Simulation summary

crystal, symmetry, method, remark, result
Zr-Ni-In compound ZrNiIn, P-62m, r2SCAN meta-GGA, -, size of the In NMR quadrupolar coupling CQ 97.2 MHz; highest-frequency In NQR line 15.3 MHz
Zn2MnAl3S8, R-3m, r2SCAN meta-GGA, -, enthalpy of formation -1.12 eV/atom
MgRu3Si2 (magnesium ruthenium silicide), P4/mmm, r2SCAN meta-GGA, -, shortest Ru–Si distance 2.44 Å; shortest Mg–Ru distance 2.73 Å
La5Au2O2 (lanthanum gold oxide), Fmmm, r²SCAN+rVV10, -, oxygen 2p occupation number per atom 4.7; centre of gravity of the occupied O 2p states with respect to the Fermi energy -5.22 eV
C9H18Cl4N3O2P3, P-1, r²SCAN+rVV10, -, average Bader volume of C 8.2 Å3; average Bader volume of H 6.8 Å3; average Bader volume of P 4.0 Å3; average Bader volume of O 14.8 Å3; average Bader volume of N 18.9 Å3; average Bader volume of Cl 32.2 Å3
Sr3GaAlGe2 (strontium gallium aluminum germanide), Imm2, r2SCAN meta-GGA, -, interband contribution to ε2 at 3 eV 12; interband contribution to ε2 at 5 eV 6.0
Ca-Cu-Sn compound CaCu3Sn2, C2/m, r2SCAN meta-GGA, -, density of electronic states at εF 0.35 per eV per atom
K2Tl2S3 (potassium thallium sulfide), C2/m, r²SCAN+rVV10, -, barycentre of the filled part of the S 3p band referenced to the valence band edge Ev -2.15 eV
BaAu2SnSe4 (barium gold tin selenide), C2221, HSE06 hybrid DFT, -, computed band-gap energy 1.37 eV
Mg3ZnO4 (magnesium zinc oxide), Cm, r²SCAN shifted to the HSE06 gap, -, refractive index at 3° from [001] at a wavelength of 589 nm 1.72; real part of the refractive index for E ∥ b at 589 nm 1.72; refractive index at 589 nm nearly normal to the bc plane 1.73
YNiIn5, P4/mmm, r2SCAN meta-GGA, -, "resistivity × MFP, worst axis 22.0 ×10⁻¹⁶ Ω m²"
TlCuCoCl6 (thallium copper cobalt chloride), P1, r²SCAN+U+rVV10, -, enthalpy of formation -0.86 eV/atom
Sc-Zr-Zn compound Sc2ZrZn5, I4/mmm, r2SCAN meta-GGA, -, d ln μ/d ln V of the magnetic moment μ 1.36; bulk modulus B 92.9 GPa
Eu2TmTaO6 (europium thulium tantalum oxide), C2/m, r²SCAN shifted to the HSE06 gap, 4f levels left out, computed E_onset − Eg 0.02 eV; energy at which direct absorption first reaches 10 per micrometre 2.54 eV; direct absorption coefficient at 589 nm 3.6 per μm; limiting efficiency of a 0.5-micrometre-thick solar cell based on the direct absorption spectrum 22.9 %
Y2Ir5B4 (yttrium iridium boride), Fmmm, r2SCAN meta-GGA, -, plasma energy 3.09 eV; root-mean-square Fermi velocity 4.15 ×10⁵ m/s; ρ·λ 23.3 ×10⁻¹⁶ Ω m²; plasma frequency along the direction where it is lowest 2.56 eV; plasma frequency along the direction where it is highest 3.89 eV; product of resistivity and electron mean free path along the most favourable axis 15.9 ×10⁻¹⁶ Ω m²
Ca2SF2, P-3m1, r2SCAN meta-GGA, -, convex hull distance ΔE_hull 35 meV/atom; cohesive energy Ec 5.27 eV/atom; density 2.89 g/cm3
SrLaCuO4, I4mm, HSE06 hybrid DFT, -, computed band-gap energy 2.02 eV
C14H10CdN6Zn, Cccm, r²SCAN+rVV10, -, "effective mass of holes in the b direction 5.0 m₀; effective mass of holes in the a direction 6.0 m₀; c-axis hole mass mh,c 6.6 m₀"
CoVSe3 (cobalt vanadium selenide), Ama2, r²SCAN+rVV10, -, convex hull distance ΔE_hull 148 meV/atom; cohesive energy Ec 4.14 eV/atom; density 5.22 g/cm3
BiP, C2/m, r²SCAN+rVV10, -, "resistivity × MFP, worst axis 256 ×10⁻¹⁶ Ω m²"
Sr10MnRu4O20 (strontium manganese ruthenium oxide), I4/mmm, r²SCAN+U, -, shortest Mn–O distance 1.94 Å; shortest Ru–O distance 1.94 Å; shortest Sr–O distance 2.42 Å
C16H20Cl2CuN8O6, P-1, r²SCAN+rVV10, -, size of the Cl NMR quadrupolar coupling CQ 20.2 MHz; highest-frequency Cl NQR line 10.1 MHz
Sm2NiMnO6, P21/c, r²SCAN+U, -, μ_net without 4f moments 5 μB per formula unit; magnetization μ₀M without 4f moments 0.52 T
Zn-Al compound ZnAl7, Fm-3m, r2SCAN meta-GGA, -, lightness (L*) 95; a* coordinate in CIELAB color space -1; colour coordinate b* -1; C* 2